Crystal, Case, Method, Remark, "ε(+2/0) − E_VBM, GaAs [eV]", (+2/0) charge transition level below the CBM of GaAs [eV], "ε(+2/0) − E_VBM, a-Al₂O₃ [eV]", "Thermodynamic transition level (+2/0), energy below the conduction band minimum of amorphous Al₂O₃ [eV]"
oxygen vacancy near the interface between Al₂O₃ and As-terminated GaAs(001), "located 5.9 Å into the amorphous Al₂O₃ film from interface 1, the upper As-terminated (001) GaAs surface, bonded to 3 Al atoms", HSE06 hybrid DFT, one site in one model; one charge is only metastable; includes a wider rearrangement of the stack; not converged with the cell's size; a lower structure may be missing; this method missed its lab check, -0.59, 1.84, 3.29, 2.14